Compound	System	Method	Remark	Transition-state energy (relative to the separated reactants) [eV]
bare TiN(100) slab	reaction Ru(acac)2(CO)2 → Ru(acac)(CO)2* + acac* (Ru(acac)2(CO)2 = bis(acetylacetonato)dicarbonylruthenium), 1.78 nm² cell	RPBE//r²SCAN+rVV10	r2SCAN+rVV10 missed its lab check on barriers; from a constrained structure, not a true saddle	0.74
clean W(110)	reaction WOCl4 → WOCl3* + Cl* at a full inhibitor layer of aniline (bound by aniline → C6H6N* + ½ H2; 2.7 per nm²), 1.48 nm² cell	optB88-vdW//r²SCAN+rVV10	not checked against measurements; from a constrained structure, not a true saddle	-1.38